Calculated properties

r2SCAN ΔSCF on r2SCAN+rVV10 geometries run on clean InP(110) slab, surface P atom (bonded to In, and to F and Cl of the adsorbate; 1.8 Å above the adsorbate-free surface's top heavy atom) beside reacted ClF3 (split into Cl (on In and P), 2 × F (on In) and F (on P)), adsorbed at a surface density of 0.68 × 10¹⁴ per cm² (remark: its lab check passed, but had no case like this; other products may be lower) finished: initial-state part of the P 2p3/2 shift (relative to the substrate's own line) = 2.28 eV